[transition-state theory on optB88-vdW//r2SCAN+rVV10] pristine Ru(0001), reaction Ru(EtCp)2 → C14H17Ru* + H* (by C-H scission; Ru(EtCp)2 = bis(ethylcyclopentadienyl)ruthenium) at a full inhibitor layer of 1,2-ethanedithiol (bound by ethanedithiol → C2H5S2* + ½ H2; 3.2 per nm²), 1.57 nm² slab cell, gas phase at 10 Pa (remark: not checked against measurements; assumes that the H is carried off; other bonds change too; the inhibitors move aside, over an unknown barrier; with estimated vibrations): common logarithm of the net per-site reaction rate in s⁻¹ at 150 °C, competition from other reactions ignored = -2.6, common logarithm of the net per-site reaction rate in s⁻¹ at 250 °C, competition from other reactions ignored = -2.4, common logarithm of the net per-site reaction rate in s⁻¹ at 350 °C, competition from other reactions ignored = -2.2
[r2SCAN-D4//ωB97X-D3(BJ)] gas-phase ion-pair dissociation e⁻ + BCl₂(OH) → BCl(OH)⁺ + Cl⁻ + e⁻ (remark: not checked against measurements): thermochemical onset at 0 K = 8.64 eV
[r2SCAN ΔSCF] a-In–Ga–Zn–O with cation ratio In:Ga:Zn = 3:1:2, In atom (neighbours O at 2.04, 2.05, 2.10, 2.21 and 2.30 Å; nearest metal In at 3.06 Å; 2.0 Å from the defect) at an O vacancy (charge +2; the missing O was bonded to 4 In; nearest metals In at 2.0 Å, In at 2.3 Å, In at 2.4 Å, In at 2.4 Å and Ga at 3.3 Å) (remark: not checked against measurements; a learned potential made the glass; includes a lasting rearrangement of the glass; without the cell's charged background, about 0.2 eV higher per unit of positive charge): EB(In 3d) − ⟨EB(In 3d, defect-free film)⟩ = 0.35 eV
[GGA-PBEsol] Gd-doped wurtzite GaN with Gd on 41.7% of cation sites, fully relaxed, single Ga₂₈Gd₂₀N₄₈ SQS, single domain (remark: the same calculation in r2SCAN+rVV10 missed its lab check): piezoelectric strain constant d33 = 19.7 pm/V, piezoelectric strain constant d31 = -9.0 pm/V, piezoelectric strain constant d15 = -7.2 pm/V, piezoelectric strain coefficient d33,f of a laterally clamped film, along c = 8.97 pm/V
[transition-state theory on optB88-vdW//r2SCAN+rVV10] clean TiN(100), tricarbonyl(2,3-dimethylbutadiene)ruthenium adsorbed on a full inhibitor layer of butanethiol (bound by BuSH → C4H9S* + ½ H2; 5.6 per nm²), less one molecule per cell,, 1.78 nm² slab cell, gas phase at 10 Pa (remark: not checked against measurements; its electronic state is in doubt; the reference layer relaxed to a lower form; with estimated vibrations): log10 of the equilibrium fractional coverage of the molecular (non-dissociated) precursor state at 250 °C, ignoring its reactions = -9.2
[HSE06+rVV10 on r2SCAN+rVV10 geometries] single cobalt adatom on suspended monolayer WS₂ (1H polytype) without defects (remark: not checked against measurements): penetration barrier through the sheet from the landing site = 3.33 eV
[PBEsol on rescaled r2SCAN geometries] titanium aluminum carbide Ti₂AlC in P6₃/mmc, #194, boron at an interstitial site, most favorable site, B 3-fold coordinated to Al, μ_B referenced to B₂H₆ consumed and H₂ formed (remark: not checked against measurements): solution energy without ZPE correction = 0.34 eV, E_sol incl. r2SCAN ZPE = -0.02 eV
[r²SCAN] substoichiometric polar Pca2_1 HfO₂ with uncompensated oxygen vacancies occupying 1.56% of the O sublattice, (001) film, biaxial misfit strain 0%, Hf₃₂O₆₃ computational cell, one domain, axis 1 longest, P defined relative to fluorite and pointing along axis 3 (remark: not checked against measurements): elastic tensor component C11 = 388 GPa, elastic tensor component C22 = 410 GPa, elastic tensor component C33 = 397 GPa, elastic tensor component C23 = 131 GPa, elastic tensor component C13 = 112 GPa, elastic tensor component C12 = 149 GPa
[r²SCAN] sigma-5 (310)[001] symmetric tilt grain boundary in fcc Rh with B impurity, areal solute density 1/0.91 nm⁻² (remark: this method missed its lab check): min E_seg vs. interstitial solute in bulk Rh (E_seg < 0: segregation favored) = -1.08 eV
[RPBE on rescaled r2SCAN geometries] Ta in Im3̄m, #229, free-standing 3.98 nm thick (110) film, 17 atomic layers thick, [11̄1̄] transport direction, T = 300 K (remark: not checked against measurements): Sharvin conductance per width GSh/W at a Fermi-level offset of -0.2 eV = 78.7 G₀/nm, Sharvin conductance per width GSh/W at a Fermi-level offset of -0.1 eV = 76.7 G₀/nm, Sharvin conductance per width GSh/W at a Fermi-level offset of +0.1 eV = 67.4 G₀/nm, Sharvin conductance per width GSh/W at a Fermi-level offset of +0.2 eV = 63.6 G₀/nm
[r2SCAN+rVV10] amorphous SiO₂ with a surface OH density of 4.1 nm⁻², etch step (*O)Si(OH)3 + H2O(g) → *OH + Si(OH)4(g) (H2O breaking the last Si-O back bond, with a neighbouring group of the surface as the proton's relay; once the site has reacted with 2 H2O), surface Si with pre-reaction bonds to O of 1.62, 1.63, 1.63 and 1.63 Å, of which the 1.63 Å one breaks, lateral cell area 1.45 nm² (remark: not checked against measurements; one patch of a glass that a learned potential made; one site of one small amorphous model; the surface is metastable, as it has a lower form): adsorption energy of the pre-reaction complex (negative if exothermic) = -0.75 eV, E_rxn (non-interacting products minus non-interacting reactants) = 0.80 eV, reaction energy before product desorption (relative to isolated reactants) = -0.20 eV, desorption energy of the gas-phase product = 0.99 eV
[TASK] H interstitial near the interfaces of Hf₀.₅Zr₀.₅O₂ on SiO₂ on Si(001), 1.4 Å into the amorphous Hf0.5Zr0.5O2 from interface 3, the second interface of SiO2 with Hf0.5Zr0.5O2, bonded to 1 O at charge +1, bonded to 1 Hf + 1 Zr at charge -1 (remark: one site in one model; shallow levels aren't counted): preferred charge state for a Fermi level at the Si valence-band edge = 1 e, charge state of lowest formation energy at the Si conduction band minimum = -1 e
[ωB97M-V//ωB97X-D3(BJ)] Ga(SiCl₃)Cl₂⁺ → Cl⁺ + Ga(SiCl₃)Cl in the gas phase (remark: not checked against measurements): 0 K dissociation energy = 7.39 eV
[r2SCAN+rVV10] (2×2) phase of fcc-site O on Ir(111) at 1/4 ML coverage, surface O atom (bonded to 3 Ir, and to Si of the adsorbate; 0.2 Å above the adsorbate-free surface's top heavy atom) beside reacted SiMe3Cl (split into C3H9Si (on O) and Cl (on Ir)), adsorption density 0.98 nm⁻² (remark: other products may be lower): distance from O to its nearest bonded Ir neighbour = 2.15 angstrom, max. O-Ir bond distance = 2.20 angstrom, oxygen–silicon bond distance to the adsorbate = 1.72 angstrom
[rev-vdW-DF2//r2SCAN+rVV10] otherwise clean Si(001)-(2×1) surface, reaction GeH3* → GeH2* + H* (decomposition of an adsorbed fragment; the group's H moves to a surface Si atom that is bonded to its site, and its Ge atom bonds to a surface Si atom that is bonded to its site) at neighbouring atoms of two dimers in one row (Si-GeH3 and Si-H), surface cell area 2.36 nm² (remark: not checked against measurements): reaction energy into the product at the optimal site identified = -1.02 eV
[r²SCAN] Cu in Fm-3m, Si-B pair (Si on Cu's site and interstitial B), 108-site supercell, 4.05 Å apart, sharing 1 host neighbour, B beside 6 Cu: d_min(B-Cu) = 1.93 angstrom